According to HSE06, Zr<sub>6</sub>C<sub>3</sub>O<sub>2</sub>(110) surface (space group C2/m) (slab thickness = 4.7 Å) has a calculated band gap of 0.00 eV.
At the r2SCAN+rVV10 level, Co<sub>3</sub>Ir<sub>3</sub>Mo<sub>2</sub> (space group P-6m2) shows a density of states within about 0.4 eV of the Fermi energy of 0.608 states/eV per atom, a spin polarization near the Fermi level of -9.58 % and a maximum local spin moment of 1.478 Bohr magnetons.
At the r2SCAN level, YCo4Sn2Ge4 (space group I-42m) shows a formation enthalpy of -0.24 eV atom⁻¹.
At the vdW-DF2 level, a neutral selenium monovacancy (site 1 of 2) in Hg<sub>4</sub>SSe<sub>2</sub>Te (space group P1) (supercell size: 32 atoms) shows a calculated widest DOS gap near the Fermi level E<sub>F</sub> of 0.204 eV and a calculated gap between the highest occupied and lowest unoccupied levels of 0.204 eV.